We ran a collision-limit estimate on CCSD(T)//PBE0-D3(BJ) on the gas-phase reaction Sn(SiCl3)Cl3 → SnCl3 + SiCl3 (remark: not checked against measurements) and found that its log10 k_∞ (s⁻¹), upper bound, 200 °C is -9.0, its log10 k_∞ (s⁻¹), upper bound, 300 °C is -3.9 and its log10 k_∞ (s⁻¹), upper bound, 400 °C is -0.4.